Simulation summary

| formula | case | theory | remark | coating thickness t (highest atom of the surface before coating to highest atom of the monolayer, H ignored) [Å] |
|---|---|---|---|---|
| unpassivated (110) face of rutile-structured TiO2 | ordered monolayer of the alcohol C8H18O (R-OH → RO* + H*, R = octyl, H* on a surface anion), 3.49 molecules/nm², 2 per cell | rev-vdW-DF2 | this kind of calculation missed its lab check; sensitive to the slab's thickness; protons moved, so the layer isn't quite the equation's product | 6.9 |
| bare wurtzite ZnO(10-10) | ordered monolayer of the carboxylic acid C5H10O2 (R-COOH → RCOO* + H*, R = butyl, H* on a surface anion), 2.98 molecules per nm², 1 per cell | rev-vdW-DF2 | this kind of calculation missed its lab check | 4.9 |